Computed values

When monoclinic RaAcAgS3 (C2/m) is calculated with r2SCAN+rVV10 shifted to the HSE06 gap, the calculated optical absorption onset relative to Eg is 0.15 eV, the optical absorption edge at 10 μm⁻¹ (direct transitions only) is 3.51 eV, the absorption coefficient at 589 nm from direct transitions is 0.00 per μm and the theoretical maximum power conversion efficiency of a 0.5 μm thick solar cell from direct absorption is 14.2 %. We ran r2SCAN+rVV10 on monoclinic vanadium trifluoride oxide (P2_1/c) and found that its elastic stiffness constant C44 is 16.3 GPa, its elastic stiffness constant C55 is 14.4 GPa, its elastic stiffness constant C66 is 25.7 GPa, its elastic stiffness constant C15 is 2.0 GPa, its elastic stiffness constant C25 is 2.9 GPa and its elastic stiffness constant C35 is 2.5 GPa. When tetragonal Mg2Ga9Al (P4/mmm) is calculated with DFT-r2SCAN, the 4s-projected local density of states at the Fermi level per eV per gallium atom is 0.11, the 4p-projected local density of states at the Fermi level per eV per gallium atom is 0.27 and the 3p-projected local density of states at the Fermi level per eV per aluminum atom is 0.20. When tetragonal ZnMnSnO4 (P4_122) is calculated with r2SCAN+U, the Mn quadrupolar coupling magnitude is 10.2 MHz, the highest zero-field quadrupole resonance frequency of the Mn nuclei is 2.84 MHz, the Vzz(Sn) is 2.74 ×10²¹ V/m² and the ηQ(Sn) is 0.02. When hexagonal CaMgZn (P-62m) is calculated with DFT-r2SCAN, the bulk modulus B is 38 GPa. When monoclinic V(NH3)3F3 (P2_1/c) is calculated with r2SCAN+U+rVV10, the calculated band gap Eg is 1.86 eV. We ran DFT-HSE06 on trigonal Sr4Rh2TiO9 (P321) and found that its calculated minimum vertical gap between the valence and conduction bands is 3.82 eV and its calculated band-gap energy (incl. SOC) is 3.83 eV. When tetragonal Sn4TeSe4 (I4/m) is calculated with r2SCAN+rVV10, the Drude plasma energy ħΩ_p is 3.61 eV, the root mean square (RMS) electron velocity on the Fermi surface is 5.75 ×10⁵ m/s, the resistivity–mean free path product (ρλ) is 23.5 ×10⁻¹⁶ Ω m², the minimum plasma frequency is 3.45 eV, the ωp,max is 3.90 eV and the resistivity–mean free path product along the best axis is 19.6 ×10⁻¹⁶ Ω m². We ran r2SCAN+U shifted to the HSE06 gap on monoclinic Sr2NiRhO5 (Cc) and found that its refractive index at 589 nm for light polarized at 14° to a is 1.39, its index of refraction along b at a wavelength of 589 nm is 1.40 and its principal refractive index at 589 nm (axis inclined 14° to c) is 2.09. We ran DFT-HSE06 on orthorhombic ZnMoPoO6 (P2_12_12) and found that its calculated band gap Eg is 4.04 eV. When monoclinic CaRuF6 (C2/m) is calculated with DFT-HSE06, the calculated band gap Eg is 2.63 eV. We ran r2SCAN+rVV10 on SrCuBi (P63/mmc) and found that its nearest-neighbour bond length d(Cu–Bi) is 2.66 angstrom and its nearest-neighbour bond length d(Sr–Bi) is 3.46 angstrom. We ran r2SCAN+rVV10 on monoclinic Na5UTe5 (C2/m) and found that its calculated minimum vertical gap between the valence and conduction bands is 0.72 eV and its calculated band-gap energy (incl. SOC) is 0.56 eV. We ran DFT-r2SCAN on tetragonal Y4MgZn (P4/mmm) and found that its enthalpy of formation is -0.14 eV per atom. When Ba4Sm2Cu2O9 (P-4n2) is calculated with DFT-r2SCAN, the enthalpy of formation is -2.65 eV per atom. We ran DFT-r2SCAN on monoclinic Rb2AgF6 (C2/m) and found that its energy above hull (E_hull) is 0.0 meV atom⁻¹, its cohesion energy is 3.09 eV per atom and its ρ is 4.40 g cm⁻³.